Crystal & System & Theory & Remark & Result \\
\hline
(101)-oriented α-cristobalite SiO₂ with a single-silanol surface concentration of 4.9 × 10¹⁴ cm⁻² & O atom (in C6H18HfN3OZn; bonded to Hf and Zn; accepting an H bond from O) of the adsorbed product of the step Zn-O-H* + Hf(NMe2)4 → Zn-O-Hf(NMe2)3* + HNMe2 (earlier: ZnMe2 binds at O-H and loses Me as CH4, then H2O replaces the grafted group's Me with OH, releasing CH4), adsorption density 0.61 nm⁻² & HSE06 ΔSCF on r2SCAN+rVV10 geometries & not checked against measurements; the product may have lower forms & XPS chemical shift of O 1s vs. O bonded to 2 H in H₂O(g) -4.41 eV \\
clean (110) surface of RuAl & O atom (bonded to H and C, and to Ru of the surface) of intact adsorbed HCOOH, adsorption density 1.00 nm⁻² & r2SCAN ΔSCF on r2SCAN+rVV10 geometries & not checked against measurements; at best metastable, as a reacted form is lower & XPS chemical shift of O 1s vs. O bonded to H and C in the free HCOOH molecule, corrected by adding the adsorbate-free surface's work function -2.69 eV; initial-state part of the O 1s shift (relative to O bonded to H and C in gaseous HCOOH, after adding the adsorbate-free surface's work function) 0.69 eV; final-state (screening) part of the O 1s shift (relative to O bonded to H and C in gaseous HCOOH, after adding the adsorbate-free surface's work function) -3.38 eV \\
a-InGaZnO (In:Ga:Zn = 4:2:3) & O atom (of a hydroxyl; neighbours Ga at 1.87 Å (which has 4 O), Zn at 1.96 Å (4 O); H at 0.999 Å; 1.0 Å from the defect) at interstitial H (charge -1; as a hydroxyl; nearest metals Ga at 2.4 Å, Zn at 2.6 Å, Zn at 2.8 Å, In at 2.9 Å and Ga at 3.0 Å) & LAK ΔSCF on r2SCAN geometries & a learned potential made the glass; metals trap two of the electrons, and in HSE06 such forms are almost never as stable as charge +1; without the cell's charged background, about 0.2 eV higher per unit of positive charge & XPS chemical shift ΔE_b of the O 1s level relative to its mean in the defect-free film 1.99 eV \\
orthorhombic Hf0.5Zr0.5O2 between TiN(111) electrodes with 5.6 more O per nm² & O atom (bonded to 2 Zr at 2.03 to 2.09 Å and 1 Hf at 2.05 Å; 3.8 Å into the orthorhombic Hf0.5Zr0.5O2 from the electrode's outer plane that the polarization points away from) in a stack & r2SCAN ΔSCF & atoms' shifts narrowly missed their lab check; one small model of the interface; the oxide has a head-to-head domain wall; the shift's zero is unsure by a few tenths of an eV & O 1s photoelectron peak shift in binding energy, zeroed at the mean line 3 to 5.5 Å into the orthorhombic Hf₀.₅Zr₀.₅O₂ from the metal -0.51 eV \\
Ga₂O₃ with an amorphous structure & O atom (of a hydroxyl; neighbours Ga at 1.87 Å (which has 4 O), Ga at 1.89 Å (4 O); H at 0.975 Å; 0.98 Å from the defect) at an O vacancy holding two H (charge +2; as one H on metal and a hydroxyl; the missing O was bonded to 3 Ga; nearest metals Ga at 1.8 Å, Ga at 1.9 Å, Ga at 2.4 Å, Ga at 3.1 Å and Ga at 3.5 Å) & HSE06 ΔSCF on r2SCAN geometries & a learned potential made the glass; without the cell's charged background, about 0.2 eV higher per unit of positive charge & XPS chemical shift ΔE_b of the O 1s level relative to its mean in the defect-free film 1.10 eV \\
TiN(001)/a-HfO₂/TiN(001) stack with 5.2 extra O atoms per nm² & O atom (bonded to 1 Ti at 1.80 Å and 2 Hf at 2.08 to 2.21 Å; bonded to the added Ti; 3.9 Å into the amorphous HfO2 from the electrode's outer plane) at Ti on Hf's site (2.6 Å into the amorphous HfO2 from the electrode's outer plane) in a stack & LAK ΔSCF on r2SCAN geometries & atoms' shifts narrowly missed their lab check; one small model of the interface; the stack has a lower, rebuilt form; the shift's zero is unsure by a few tenths of an eV & O 1s XPS chemical shift from the mean binding energy 3–5.5 Å from the metal electrode in defect-free amorphous HfO₂ -0.38 eV \\
a-Ga-Zn-O (cation ratio Ga:Zn = 2:1) & O atom (of a hydroxyl; neighbours Zn at 1.94 Å (which has 4 O), Zn at 2.03 Å (3 O), Zn at 2.10 Å (4 O); H at 0.984 Å; 0.98 Å from the defect) at interstitial H (charge -1; as a hydroxyl; nearest metals Zn at 2.6 Å, Zn at 2.6 Å, Zn at 2.6 Å, Zn at 2.7 Å and Zn at 2.7 Å) & LAK ΔSCF on r2SCAN geometries & a learned potential made the glass; metals trap two of the electrons, and in HSE06 such forms are almost never as stable as charge +1; includes a lasting rearrangement of the glass; without the cell's charged background, about 0.2 eV higher per unit of positive charge & XPS chemical shift ΔE_b of the O 1s level relative to its mean in the defect-free film 0.61 eV \\
hydroxylated monoclinic HfO2(-111), with 2.3 terminal OH and 2.3 bridging OH per nm² & O atom (bonded to C and Hf, and to Hf of the surface; one of 2 alike) of intact adsorbed Hf(OMe)4, coverage 0.76 per nm² & r2SCAN ΔSCF on r2SCAN+rVV10 geometries & not checked against measurements; a bond of the surface opens & O 1s core-level shift with respect to O bound to C and Hf in gaseous hafnium tetramethoxide -0.39 eV; initial-state part of the O 1s shift (relative to O bonded to C and Hf in gaseous Hf(OMe)4) 0.84 eV; final-state (screening) part of the O 1s shift (relative to O bonded to C and Hf in gaseous Hf(OMe)4) -1.23 eV \\